formula  case  functional  remark  d_avg of the bonds involved in the stretching mode [Å]
α-cristobalite SiO2(101) with 4.9 single silanols per nm²  band of the antisymmetric C-H stretch of CH2 bonded to C and Zn (mixed with the antisymmetric C-H stretch of CH3 bonded to C; one mode per cell) at the reacting site after the step Hf-O-H* + ZnEt2 → Hf-O-ZnEt* + C2H6 (earlier: HfCl4 binds at O-H and loses Cl as HCl, then H2O replaces the grafted group's Cl with OH, releasing HCl (three times)), 1.6 nm² cell  PBEsol  another conformer than in r2SCAN+rVV10; the product may have lower forms  1.105